Simulation summary

formula & method & distance to the nearest Ti atom (at the easiest hop's saddle) [Å] & height above the clean surface's outermost atom (at the easiest hop's saddle) [Å] & magnitude of its Hirshfeld spin moment (at the easiest hop's saddle) [μB] \\
\hline
adsorbed Ni monomer on Ti(0001) stretched biaxially by 3% & GGA-PBEsol & 2.32 & 1.63 & 0.00 \\